{"compound": "HfNi2Si2", "space_group": "I4/mmm, #139", "system": "arsenic substituting for silicon, substituted fraction x = 1/18", "method": "DFT (PBEsol)", "electronic DOS in a window of about ±0.4 eV centered on the Fermi energy [states/eV per atom]": 0.522}
{"compound": "InGa3AsSb3", "space_group": "R3m", "system": "neutral In-on-Sb antisite (next to 3 Ga and 1 In), 32-atom cell", "method": "r2SCAN+D4", "electronic DOS in a window of about ±0.4 eV centered on the Fermi energy [states/eV per atom]": 0.165}
{"compound": "AuCuSn2", "space_group": "P-1, #2", "system": "antimony substituting for tin (site 3 of 3), substituted fraction x = 1/12", "method": "HSE06 hybrid DFT", "electronic DOS in a window of about ±0.4 eV centered on the Fermi energy [states/eV per atom]": 0.325}
{"compound": "Ni", "system": "substitutional rhenium, substituted fraction x = 1/27", "method": "OFR2", "electronic DOS in a window of about ±0.4 eV centered on the Fermi energy [states/eV per atom]": 1.353, "spin polarisation near the Fermi level [%]": -54.42, "net spin magnetisation per cell [μB]": 14.76, "maximum spin magnetic moment on a single atom [μB]": 0.739}